DFT results

Crystal	Space group	Functional	Remark	Crystal density [g/cm^3]
NbVO₄	No. 20	r²SCAN+U	elastically unstable	4.70
MgScTiS₄	No. 74	r2SCAN meta-GGA	-	2.80